Calculated properties

According to scalar-relativistic r2SCAN, a neutral Br atom interacting with a neutral Sr atom in vacuum (lowest electronic state found, head-on collision, by centre-of-mass energy) (remark: not checked against measurements) has a minimum approach distance at an energy of 1 eV of 1.997 Å, a minimum approach distance at an energy of 3 eV of 1.917 Å, a minimum approach distance at an energy of 10 eV of 1.736 Å, a minimum approach distance at an energy of 30 eV of 1.484 Å, a minimum approach distance at an energy of 100 eV of 1.153 Å and a minimum approach distance at an energy of 300 eV of 0.874 Å.
At the r2SCAN+rVV10 level, Y-doped wurtzite Al0.67Sc0.33N with Y on 4.17% of cation sites (stress-free, one quasi-random Al30Sc16Y2N48 cell) shows a mean Bader charge on Al atoms of 2.49 e, a mean Bader charge on Sc atoms of 1.88 e, a mean Bader charge on Y atoms of 1.97 e and a mean Bader charge on N atoms of -2.27 e.
According to harmonic transition-state theory on r2SCAN+rVV10//rev-vdW-DF2, cleavage of fluorine from surface-bound SiF2CH3, with SiFCH3 and F both staying adsorbed, on Mo3Si(110) terminated by silicon (remark: the same calculation in rev-vdW-DF2 missed its lab check on barriers) has a log10 of the rate constant of the forward reaction in s⁻¹ at 200 °C of 8.8, a log10 of the rate constant of the forward reaction in s⁻¹ at 300 °C of 9.5, a log10 of the rate constant of the forward reaction in s⁻¹ at 400 °C of 10.0 and a log10 of the reverse reaction rate per site in s⁻¹ at unit coverages and 300 °C of 11.1.
At the r2SCAN+rVV10 level, gaseous AlF2I shows a dimerization energy per dimer, negative if bound of -2.11 eV.
According to HSE06 on r2SCAN geometries, an In atom (neighbours O at 2.05, 2.07, 2.08, 2.10 and 2.30 Å; nearest metal In at 3.39 Å; 5.14 Å from the defect) at an O vacancy (charge +1; the missing O was bonded to 2 In and 1 Ga; nearest metals In at 1.9 Å, In at 2.0 Å, Ga at 2.1 Å, Ga at 2.9 Å and In at 3.5 Å) in amorphous InGaZnO4 of low density (5.24 g/cm³) (remark: a learned potential made the glass; this form is never the stable one in HSE06) has a s contribution to the local spin moment in the PAW sphere of 0.003 electrons, a l = 1 projected spin population in the atom's PAW augmentation sphere of 0.003 electrons and a d component of the site-projected spin magnetisation (PAW sphere) of 0.001 electrons.
According to r2SCAN+rVV10, wz-GaN:Zn,Sn with 8.33% Zn and 8.33% Sn as percentages of all cation sites (stress-free, one quasi-random Ga40Zn4Sn4N48 cell) (remark: the same calculation in HSE06 missed its lab check) has a calculated energy band gap (counting any defect levels) of 1.4 eV.
According to DD-r2SCAN, a defect pair of Sn at a substitutional site and a Si vacancy in Si (net spin 1 μB at charge -1 and 0 μB at charge -2) (remark: it has rearranged away from the named sites; such values missed their lab check) has a spectral width of the emission at T = 0 K (e⁻ capture, initial q = -1) of 0.09 eV and a luminescence band width at 0 K for capture of a hole by the defect with charge -2 of 0.08 eV.
According to r2SCAN+rVV10, a w-GaN(0001) capacitor (Au(111) electrodes, shorted, V = 0) (8 cation planes thick, fcc Au strained to fit the film, abrupt single-domain model) (remark: the same calculation in HSE06 missed its lab check; in GaN, electron barriers came out too high and hole barriers too low) has an electron Schottky barrier height with polarization pointing away from the interface of 1.77 eV, a φBn at the interface where P points from the film into the electrode of 0.96 eV, a Schottky barrier for holes ΦBp (P away from the contact) of 0.58 eV and a depth of the valence-band maximum below the electrode Fermi level (P toward the interface) of 1.39 eV.
At the r2SCAN level, a Zn atom (bonded to 4 O; 2.67 Å from the defect) at interstitial H (charge -1; as a hydroxyl; nearest metals Zn at 2.7 Å, In at 2.8 Å, In at 2.8 Å, In at 2.8 Å and Zn at 2.9 Å) in amorphous multicomponent oxide with In, Ga and Zn cations in a mole ratio of 5:1:3 (remark: such values missed their lab check; a learned potential made the glass; it may ionize in a larger cell; metals trap two of the electrons, and in HSE06 such forms are almost never as stable as charge +1; includes a lasting rearrangement of the glass; the sign means little, as η is near 1) shows a QCC C_Q for Zn-67 of 16.3 MHz and an electric field gradient asymmetry parameter of 0.93.
At the r2SCAN level, polar orthorhombic (Pca21) HfO2 with La on 6.25% of the cation sites and compensating vacancies on 1.56% of the O sites ((001) film at -3% biaxial strain, one quasi-random Hf30La2O63 cell, single domain, axis 1 the long one and 3 along the polarization as counted from fluorite) (remark: not checked against measurements) shows an e31 of -0.85 C/m2, an e32 of -1.55 C/m2, an e15 of 0.00 C/m2 and an e24 of 0.73 C/m2.
At the HSE06 on r2SCAN+rVV10 geometries level, Er-doped wurtzite AlN with Er on 8.33% of cation sites (stress-free, one quasi-random Al44Er4N48 cell, lowest unconstrained path found for polarization reversal in 48 formula units) (remark: 4f levels left out) shows a calculated energy band gap (at the transition state) of 4.6 eV.
At the ωB97M-V//ωB97X-D3(BJ) level, gaseous OsMe3 (name: trimethylosmium) shows a cation relaxation energy (E_relaxed − E_neutral geometry) of -0.11 eV and an energy change of the anion on relaxation from the neutral geometry of 0.00 eV.